Computed values

compound, symmetry, theory, result
Cu1 O2 Zn1, I-42d, DFT (r2SCAN), net spin moment 0.25 μB/atom
Al1 Co2 Nb1, P4/mmm, SevenNet-0 (machine-learned potential), lowest zone-center optical phonon frequency (negative if imaginary) 84.67 cm^-1